First-principles data

According to DFT (r2SCAN), the monoclinic Fe3Pt2Pd(001) surface in P2/m (6.5 Å slab) has a theoretical bandgap energy of 0.00 eV.